First-principles data

Task: estimate the r2SCAN on HSE06 geometries result for Mg on C's site next to S on C's site in C (Fd-3m) (charge -1, spin 1/2, about Cs symmetry, nucleus: C with 4 C at 1.54 to 1.55 Å, 3.07 Å from the atom with the most spin) (remark: this charge is never the stable one; probably depends on the cell's size; in a test radical the isotropic part was over 25% off the all-electron value).
Answer: A_iso(¹³C) 34.1 MHz and axial component b of the carbon-13 hyperfine tensor (A∥ = a + 2b) 0.95 MHz

Task: estimate the harmonic transition-state theory on r2SCAN+rVV10//rev-vdW-DF2 result for *NH3 + *O → *NH2 + *OH over Si-terminated HfSi(210) (cell axes b < c < a) (remark: the same calculation in rev-vdW-DF2 missed its lab check on barriers).
Answer: log₁₀(k1/s⁻¹), forward step, per site with θ = 1 for each adsorbed reactant, T = 200 °C -2.7, log₁₀(k1/s⁻¹), forward step, per site with θ = 1 for each adsorbed reactant, T = 300 °C -0.2, log₁₀(k1/s⁻¹), forward step, per site with θ = 1 for each adsorbed reactant, T = 400 °C 1.6 and log₁₀(k_−1/s⁻¹), reverse step, per site with θ = 1 for each reacting adsorbate, T = 300 °C 8.7

Q: What does transition-state theory on PBEsol with r2SCAN+rVV10's prefactor give for a single Cr adatom at a type-A step edge (square microfacet) of Cu(111) (remark: the same calculation in r2SCAN+rVV10 missed its lab check on barriers)?
A: The ledge-diffusion hop rate per path along the step bottom at 25 °C is 3e+08 s⁻¹, the ledge-diffusion hop rate per path along the step bottom at 100 °C is 1.9e+09 s⁻¹, the ledge-diffusion hop rate per path along the step bottom at 250 °C is 1.6e+10 s⁻¹ and the ledge-diffusion hop rate per path along the step bottom at 400 °C is 5.1e+10 s⁻¹.

Task: estimate the r2SCAN with HSE06 band edges result for Ag_Nb in ferroelectric NbLiO3.
Answer: ZPL energy for hole capture by the -3 charge state 2.59 eV, relaxation energy for hole capture in charge state -3 0.75 eV, mean phonon energy of the q → q + 1 hole-capture transition with q = -3 75 meV, Huang–Rhys factor (lower bound) for hole capture in the -3 charge state 9.9, classical barrier height Eb for nonradiative h⁺ capture at q = -3 1.13 eV and PL FWHM (300 K, hole capture, initial charge -3) 0.59 eV

Q: What does HSE06 on r2SCAN geometries give for a Ga atom (bonded to 4 O; 3.68 Å from the defect) at an O vacancy (charge +2; the missing O was bonded to 3 Ga; nearest metals Ga at 2.3 Å, Ga at 2.3 Å, Ga at 2.5 Å, Ga at 3.1 Å and Ga at 3.1 Å) in amorphous Ga2O3 (remark: such values missed their lab check; a learned potential made the glass)?
A: The quadrupole interaction constant C_Q of the ⁷¹Ga nucleus is -18.1 MHz.

Q: What does r2SCAN molecular dynamics give for the recoil ejection of MoBr from the surface of Br/Mo(110) at a coverage of 3.6 atoms/nm² (kick along the outward normal to the group MoBr as a whole with ligands that it shared with its neighbours, which has 10 Mo-Mo and 2 Br-Mo bonds to the surface and whose Mo lies 2.07 Å below the highest atom, 0.84 nm² cell at 0 K, one trajectory after a recoil of 9.744 eV)?
A: The Ek of MoBr normal to the surface (t = 16.39 fs) is 8.65 eV, the Ek of MoBr normal to the surface (t = 34.19 fs) is 6.86 eV, the Ek of MoBr normal to the surface (t = 53.6 fs) is 5.26 eV, the Ek of MoBr normal to the surface (t = 75.13 fs) is 4.08 eV, the Ek of MoBr normal to the surface (t = 99.18 fs) is 3.01 eV and the Ek of MoBr normal to the surface (t = 130.12 fs) is 1.95 eV.

Q: What does r²SCAN give for gold interstitial migration in AlTi2C (P63/mmc, hexagonal)?
A: The Au magnetic moment at the saddle point is 0 Bohr magnetons, the relaxation volume at the saddle point is 14.4 Å3, the d_min(Au-Al) at the TS is 2.32 Å and the d_min(Au-Ti) at the TS is 2.62 Å.

Task: estimate the r2SCAN on HSE06 geometries result for a B_Si-O_N pair in Si2N2O (Cmc21, orthorhombic) (charge -1, spin 1/2, about C1 symmetry, nucleus: N with 1 B at 1.54 Å and 2 Si at 1.69 to 1.71 Å, 1.54 Å from the atom with the most spin) (remark: this charge is never the stable one; in a test radical the isotropic part was over 25% off the all-electron value).
Answer: isotropic part of the nitrogen-14 hyperfine tensor 55.6 MHz and ¹⁴N anisotropic hyperfine constant b (A∥ = a + 2b) 2.39 MHz

Task: estimate the r2SCAN ΔSCF on r2SCAN+rVV10 geometries result for an O atom (in C5H5MgO3; bonded to C and O; one of 2 alike) of the adsorbed product of the step O-Mg(C5H5)* + O3 → O-Mg(C5H5O3)* (earlier: MgCp2 binds at O-H and loses Cp as CpH) on OH-terminated MgO(111) with a bridging OH density of 13.1 nm⁻² (coverage 1.09 per nm²) (remark: its lab check passed, but had no case like this; the product may have lower forms; less sure, as electrons probably drifted into a level that the hole pulls down).
Answer: BE(O 1s) relative to E_vac of the surface prior to adsorption (single-line experimental calibration) 536.15 eV, O 1s chemical shift referenced to the substrate's own O 1s line 3.92 eV and final-state relaxation term in BE(O 1s) − BE(substrate O 1s) 0.15 eV

Q: What does r²SCAN give for diffusion of the interstitial N along the coincidence interface of RuAl(110) with Ti-terminated TiN(111) (matched at 13:21 surface cells, rotated by 11.3°, TiN strained by 1.7% and -1.2%) (remark: this method missed its lab check; an idealized interface)?
A: The ΔE_seg (reference: same defect in bulk RuAl, negative = segregation favored) is -2.30 eV.

Task: estimate the RPBE//r2SCAN+rVV10 result for the removal of one surface atom as Zr(g) on initially bare ZrN(100), after adsorbing 14.3 S per nm² (0.84 nm² cell) (remark: not checked against measurements; a rebuilt layer, which a real surface needn't reach; an upper bound; its electronic state is in doubt; the slab may be too thin).
Answer: energy of removal at the most favourable site found, using surface ligands where any are needed 10.32 eV

Task: estimate the HSE result for an O atom (bonded to 2 Si at 1.60 to 1.64 Å with an angle of 156°; 2.4 Å from the defect's centre; 1.5 Å into the amorphous SiO2 from the interface at the N face (000-1) of GaN) at interstitial H (charge +1; 0.1 Å into the amorphous SiO2 from the interface at the N face (000-1) of GaN) in a stack of polar-oriented GaN with SiO2 overlayers (remark: one small model of the interface).
Answer: ground-state IAO charge of O -0.90 e

Q: What does r2SCAN+rVV10 give for an m-Hf0.5Zr0.5O2 (-111) slab in vacuum (P21/c, 6 cation layers) (Hf and Zr in alternate planes, bare, doped with 2 Sc for Hf and 1 O vacancy per 44 Å² cell, dopants in the middle layers) (remark: not checked against measurements)?
A: The dopant-induced mean bond-vector change of cation layer 1 (counted from each surface and averaged over both faces) is 0.04 Å, the dopant-induced mean bond-vector change of cation layer 2 (counted from each surface and averaged over both faces) is 0.06 Å and the dopant-induced mean bond-vector change of cation layer 3 (counted from each surface and averaged over both faces) is 0.26 Å.

Task: estimate the r2SCAN+rVV10 result for Pca2₁ ZrO2 with 6.25% Na on cation sites, compensated by vacancies on 4.69% of O sites (stress-free, one quasi-random Zr30Na2O61 cell, uniform polarization reversal through the tetragonal structure) (remark: not checked against measurements; the tetragonal structure is distorted; the reversed state isn't stable).
Answer: energy barrier to the tetragonal phase 16.1 meV per formula unit

Q: What does transition-state theory on RPBE//r2SCAN+rVV10 give for the reaction NH2* → NH* + H* (ligand's decomposition on a metal; following NH3 → NH2* + H) on clean aluminum (111) surface (1.10 nm² cell) (remark: not checked against measurements)?
A: The lg(k/s⁻¹) at 100 °C is -2.0, the lg(k/s⁻¹) at 200 °C is 1.2, the lg(k/s⁻¹) at 300 °C is 3.3 and the lg(k/s⁻¹) at 400 °C is 4.8.

Q: What does HSE06 on r2SCAN geometries give for an O atom (bonded to 4 In at 2.14 to 2.24 Å) in a-In–Ga–Zn–O with cation ratio In:Ga:Zn = 3:1:1 (defect-free, quenched sample 6) (remark: such values missed their lab check; a learned potential made the glass)?
A: The ¹⁷O C_Q is -1.78 MHz.

Task: estimate the HSE06 on r2SCAN geometries result for an O atom (bonded to 1 In and 3 Zn; to 1 In and 2 Zn without the defect; 3.43 Å from the defect) at an O vacancy holding one H (charge -1; as H on metal; the missing O was bonded to 1 In and 3 Zn; nearest metals Zn at 1.9 Å, Zn at 2.0 Å, Zn at 2.1 Å, In at 2.2 Å and Zn at 3.1 Å) in amorphous oxide of In and Zn in the atomic ratio 1:3 (remark: such values missed their lab check; a learned potential made the glass; it may ionize in a larger cell; metals trap two of the electrons, and in HSE06 such forms are almost never as stable as charge +1).
Answer: ¹⁷O C_Q 2.54 MHz

Task: estimate the r²SCAN result for (La, Mo)-codoped t-HfO2 (P42/nmc) with dopants on 12.5% and 6.25% of cation sites, respectively (stress-free, one quasi-random Hf26La4Mo2O64 cell) (remark: not checked against measurements; the tetragonal cell is distorted, and is tetragonal only on average).
Answer: average high-frequency dielectric constant ε∞ 4.77

Task: estimate the HSE06 ΔSCF on r2SCAN+rVV10 geometries result for an N atom (bonded to 2 C and Hf; one of 2 alike) of intact adsorbed HfCp(NMe2)3 on hydroxylated anatase TiO2(001) slab with 4.7 terminally bound OH per nm² of surface (coverage 0.78 per nm²) (remark: not checked against measurements; the real surface's full reconstruction is left out; at best metastable, as a reacted form is lower).
Answer: N 1s core-level shift (CLS) vs. N bonded to 2 C and Hf in gas-phase CpHf(NMe2)3, averaged over 3 such atoms 0.11 eV

Task: estimate the ωB97X-D3(BJ) result for the ligand-exchange pathway from SiHCl2CH2CH3 + Zn(C2H5)2 to SiHCl(CH2CH3)2 + Zn(C2H5)Cl in the gas phase.
Answer: entropy change from separated reactants to the transition state on the singlet potential energy surface at 298 K and 1 bar -193.9 J/(mol K) and ΔZPE‡ (singlet, relative to separated reactants) 2.6 kJ/mol

Task: estimate the optB86b-vdW result for two-layer CaI2 in parallel orientation (bottom layer AbC, top layer BcA) (sites lettered from the bottom, anions in capitals) (remark: not checked against measurements).
Answer: E_VBM − E_vac (top side) -6.734 eV and conduction band edge Ec relative to the vacuum level on the upper side -3.073 eV

Q: What does DD-PBE0 on r2SCAN geometries give for an extra yttrium atom in amorphous SiOₓ where x = 1.5 (Fermi level at mid-gap) (remark: not checked against measurements; the glass is a bond-switching model)?
A: The charge state with the lowest formation energy is 1 e.

Q: What does harmonic transition-state theory on rev-vdW-DF2 give for the reaction Al(CH3CH(CH2)CH3)2(EtCp)* → Al(CH3CH(CH2)CH3)(EtCp)* + CH3CH(CH2)CH3* on Al-terminated Ni2Al3(10-11) (remark: this method missed its lab check on barriers; an adsorbate's ring lies on the surface, and has nearly left its metal; the barrier may be too low, as DFT didn't follow the whole path)?
A: The log10(k1/s⁻¹), forward step, T = 200 °C is 5.9, the log10(k1/s⁻¹), forward step, T = 300 °C is 7.0, the log10(k1/s⁻¹), forward step, T = 400 °C is 7.8 and the log₁₀(k_−1/s⁻¹), reverse step, per site with θ = 1 for each reacting adsorbate, T = 300 °C is 2.1.

Task: estimate the rev-vdW-DF2 result for a bilayer of α-In2Se3-type Al2Se3 (fourfold side down) on α-In2Se3-type Al2Se3 (fourfold side up) in AcBbA CbBaC stacking (sites lettered from the bottom, anions in capitals) (remark: not checked against measurements).
Answer: rigid-layer shear mode frequency 13.8 cm⁻¹ and LB mode frequency (rigid-layer approximation) 25.6 cm⁻¹